First-principles data

amorphous indium gallium zinc oxide with an atomic ratio of In:Ga:Zn = 1:3:6, In atom (neighbours O at 2.11, 2.11, 2.12, 2.20 and 2.24 Å; nearest metal Zn at 3.10 Å; 8.13 Å from the defect) at an O vacancy (charge +1; the missing O was bonded to 1 In and 2 Zn; nearest metals In at 2.0 Å, Zn at 2.5 Å, Zn at 2.9 Å, Zn at 2.9 Å and Zn at 3.0 Å); r2SCAN meta-GGA (remark: a learned potential made the glass; it may ionize in a larger cell; this form is never the stable one in HSE06); s contribution to the local spin moment in the PAW sphere: 0.001 electrons; p component of the local spin magnetization in the PAW sphere: 0.000 electrons; atomic d spin population ρd within the PAW radius: 0.000 electrons
Ga₂O₃ in the amorphous phase, O atom (neighbours Ga at 1.85 Å (which has 3 O), Ga at 1.89 Å (5 O), Ga at 1.99 Å (5 O); 5.03 Å from the defect) at an O vacancy holding two H (charge +1; as one H on metal and a hydroxyl; the missing O was bonded to 3 Ga; nearest metals Ga at 2.0 Å, Ga at 2.2 Å, Ga at 2.6 Å, Ga at 2.7 Å and Ga at 2.9 Å); r2SCAN meta-GGA (remark: a learned potential made the glass; this form is never the stable one in HSE06); s contribution to the local spin moment in the PAW sphere: 0.007 electrons; p component of the local spin magnetization in the PAW sphere: 0.046 electrons
InGaZnO₄ in the amorphous phase, O atom (neighbours Ga at 1.91 Å (which has 4 O), Zn at 2.10 Å (4 O), In at 2.17 Å (4 O), Zn at 2.19 Å (4 O); 2.59 Å from the defect) at interstitial H (charge 0; as H on metal; nearest metals Zn at 1.8 Å, Zn at 2.7 Å, Ga at 3.0 Å, Ga at 3.3 Å and Ga at 3.3 Å); LAK on r2SCAN geometries (remark: a learned potential made the glass; this form is never the stable one in HSE06); s contribution to the local spin moment in the PAW sphere: 0.004 electrons; p component of the local spin magnetization in the PAW sphere: 0.059 electrons
amorphous In-Zn-O with In:Zn = 1:3, O atom (neighbours Zn at 1.92 Å (which has 3 O), Zn at 1.99 Å (4 O), Zn at 2.02 Å (4 O), In at 2.20 Å (6 O); 2.75 Å from the defect) at an O vacancy (charge +1; the missing O was bonded to 1 In and 3 Zn; nearest metals Zn at 1.6 Å, In at 2.1 Å, Zn at 2.1 Å, Zn at 2.5 Å and Zn at 3.1 Å); r2SCAN meta-GGA (remark: a learned potential made the glass; it may ionize in a larger cell; this form is never the stable one in HSE06); s contribution to the local spin moment in the PAW sphere: 0.004 electrons; p component of the local spin magnetization in the PAW sphere: 0.036 electrons
amorphous In-Ga-Zn oxide (In:Ga:Zn = 2:3:1), In atom (neighbours O at 2.11, 2.12, 2.16, 2.16 and 2.21 Å; nearest metal Ga at 3.02 Å; 2.36 Å from the defect) at an O vacancy holding two H (charge +1; as H2; the missing O was bonded to 1 In, 2 Ga and 1 Zn; nearest metals Ga at 2.1 Å, Ga at 2.3 Å, In at 2.4 Å, Zn at 2.8 Å and Ga at 3.4 Å); r2SCAN meta-GGA (remark: a learned potential made the glass; this form is never the stable one in HSE06); s contribution to the local spin moment in the PAW sphere: 0.016 electrons; p component of the local spin magnetization in the PAW sphere: 0.014 electrons; atomic d spin population ρd within the PAW radius: 0.007 electrons
amorphous indium gallium zinc oxide with an atomic ratio of In:Ga:Zn = 3:2:1, In atom (neighbours O at 2.05, 2.05, 2.10, 2.10 and 2.50 Å; nearest metal Ga at 3.00 Å; 3.97 Å from the defect) at an O vacancy (charge +1; the missing O was bonded to 3 In and 1 Ga; nearest metals Ga at 1.5 Å, In at 1.9 Å, In at 2.3 Å, In at 2.9 Å and Ga at 3.7 Å); r2SCAN meta-GGA (remark: a learned potential made the glass; this form is never the stable one in HSE06); s contribution to the local spin moment in the PAW sphere: 0.003 electrons; p component of the local spin magnetization in the PAW sphere: 0.003 electrons; atomic d spin population ρd within the PAW radius: 0.002 electrons
amorphous indium gallium zinc oxide with an atomic ratio of In:Ga:Zn = 3:1:2, H atom (neighbours In at 2.40 Å (which has 5 O); nearest O at 2.40 and 2.58 Å) with the most spin in its sphere at interstitial H (charge 0; as H on metal; nearest metals In at 2.4 Å, Zn at 2.7 Å, Zn at 2.8 Å, Zn at 3.0 Å and In at 3.1 Å); r2SCAN meta-GGA (remark: a learned potential made the glass; the structure isn't a minimum in HSE06; this form is never the stable one in HSE06); s contribution to the local spin moment in the PAW sphere: 0.339 electrons
amorphous Ga-Zn-O with Ga:Zn = 5:1, Ga atom (neighbours O at 1.79, 1.86 and 1.90 Å; H at 1.59 Å; nearest metal Ga at 3.05 Å; 1.59 Å from the defect) at an O vacancy holding one H (charge 0; as H on metal; the missing O was bonded to 3 Ga; nearest metals Ga at 1.8 Å, Ga at 2.0 Å, Ga at 2.1 Å, Ga at 3.2 Å and Ga at 3.4 Å); r2SCAN meta-GGA (remark: a learned potential made the glass; it may ionize in a larger cell; this form is never the stable one in HSE06); s contribution to the local spin moment in the PAW sphere: 0.005 electrons; p component of the local spin magnetization in the PAW sphere: 0.009 electrons; atomic d spin population ρd within the PAW radius: 0.006 electrons
amorphous In-Ga-Zn oxide (In:Ga:Zn = 3:1:1), Zn atom (neighbours O at 1.91, 1.94, 1.98 and 2.15 Å; H at 1.98 Å; nearest metal Zn at 2.82 Å; 1.98 Å from the defect) at an O vacancy holding two H (charge +1; as two H on metals; the missing O was bonded to 1 In and 3 Zn; nearest metals Zn at 2.0 Å, Zn at 2.1 Å, In at 2.2 Å, Zn at 2.8 Å and Zn at 3.3 Å); HSE06 on r2SCAN geometries (remark: a learned potential made the glass; the structure isn't a minimum in HSE06; this form is never the stable one in HSE06); s contribution to the local spin moment in the PAW sphere: -0.014 electrons; p component of the local spin magnetization in the PAW sphere: -0.005 electrons; atomic d spin population ρd within the PAW radius: 0.054 electrons
amorphous In-Zn-O with In:Zn = 5:1, In atom (neighbours O at 2.10, 2.15, 2.16, 2.16 and 2.19 Å; nearest metal In at 2.93 Å; 2.15 Å from the defect) at an O vacancy (charge +1; the missing O was bonded to 4 In; nearest metals In at 1.9 Å, In at 2.1 Å, In at 2.4 Å, In at 2.9 Å and In at 3.7 Å); r2SCAN meta-GGA (remark: a learned potential made the glass; it may ionize in a larger cell; this form is never the stable one in HSE06); s contribution to the local spin moment in the PAW sphere: 0.016 electrons; p component of the local spin magnetization in the PAW sphere: 0.017 electrons; atomic d spin population ρd within the PAW radius: 0.009 electrons
amorphous In-Ga-O with In:Ga = 1:5, Ga atom (neighbours O at 1.88, 1.94, 1.95 and 2.31 Å; nearest metal In at 2.93 Å; 1.95 Å from the defect) with the most spin in its sphere at an O vacancy holding one H (charge 0; as H on metal; the missing O was bonded to 1 In and 2 Ga; nearest metals Ga at 1.9 Å, In at 2.1 Å, Ga at 2.1 Å, Ga at 3.1 Å and Ga at 3.6 Å); HSE06 on r2SCAN geometries (remark: a learned potential made the glass; this form is never the stable one in HSE06); s contribution to the local spin moment in the PAW sphere: 0.117 electrons; p component of the local spin magnetization in the PAW sphere: 0.087 electrons; atomic d spin population ρd within the PAW radius: 0.010 electrons
amorphous In-Ga-O with In:Ga = 1:1, O atom (neighbours Ga at 1.87 Å (which has 5 O), In at 2.09 Å (6 O), In at 2.19 Å (4 O), In at 2.40 Å (6 O); 3.58 Å from the defect) at an O vacancy (charge +1; the missing O was bonded to 2 In and 1 Ga; nearest metals In at 2.0 Å, Ga at 3.1 Å, In at 3.1 Å, Ga at 3.2 Å and Ga at 3.2 Å); HSE06 on r2SCAN geometries (remark: a learned potential made the glass; this form is never the stable one in HSE06); s contribution to the local spin moment in the PAW sphere: 0.008 electrons; p component of the local spin magnetization in the PAW sphere: 0.059 electrons